Simulation summary

compound & space group & method & result \\
\hline
BO₃Sb & C2/c, no. 15 & HSE & calculated minimum direct band gap 4.77 eV; calculated energy gap including spin-orbit interaction 4.73 eV \\
Al₂Ca₄O₁₁Si₂ & C2, no. 5 & r²SCAN & calculated minimum direct band gap 5.59 eV \\
Bi₆NpO₁₂ & R3̄, no. 148 & HSE & calculated minimum direct band gap 3.17 eV \\
AgNa₃O₂ & Ibam, no. 72 & HSE & calculated minimum direct band gap 2.48 eV \\